Formula & Space group & Case & Functional & Remark & Result \\
\hline
orthorhombic Sn8AuCu & C222 & -0.8% (010) biaxial strain & PBEsol & doubtful & electronic density of states near the Fermi level (within about 0.2 eV) 0.444 states/eV per atom \\
orthorhombic In3BN4 & Imm2 & - & PET-OMat-S (machine-learned potential) & without LO-TO splitting & highest-frequency Γ mode without LO–TO splitting 1426 cm⁻¹ \\
monoclinic SrBaO4 & C2/m & at p = 8 GPa & HSE06 & - & calculated minimum direct band gap 4.152 eV; optical transition energy (median) 11.92 eV \\
trigonal SnSrTeO6 & P312 & - & PBE0 & - & calculated minimum direct band gap 5.528 eV \\
TlGaF6 & R-3 & - & revM06 & - & calculated E_gap 7.29 eV \\
rhombohedral CrVO2 & R-3m & magnetic ordering: UUD & PBEsol & - & largest single-site spin moment (m_max) 2.942 μ_B; ΔE relative to the FM-initialised state -211.7 meV per Cr atom; electronic density of states near the Fermi level (within about 0.4 eV) 0.751 states/eV per atom; spin polarization ratio near the Fermi energy 4.99 % \\
Pb2Se3 & R-3m & - & RPA@r2SCAN & - & formation energy per atom -0.28 eV/atom \\
cubic V4Co3MgO12 & Im-3 & - & r2SCAN & - & formation energy per atom -2.16 eV/atom \\